Calculated properties

compound & space group & method & surface energy [J/m²] \\
\hline
CuHg$_2$GaS$_4$ (001) surface & I-42m & r2SCAN & 0.31 \\
LaTeCl (001) surface & P4/nmm & r²SCAN+rVV10 & 0.63 \\